[r2SCAN on HSE06 geometries] bixbyite In₂O₃ (space group Ia3̄, #206), substitutional Hf impurity at the In site paired with an interstitial F atom, charge +1, spin 1/2, on the In site with 6 O at a mean 2.19 Å, about C1 symmetry, nucleus: In with 6 O at 2.09 to 2.23 Å, 2.13 Å from the atom with the most spin (remark: a lower, rearranged state exists): CQ(¹¹⁵In) = 127 MHz, ∫(ρ↑ − ρ↓) dV over the atom's Voronoi cell = -0.005 electrons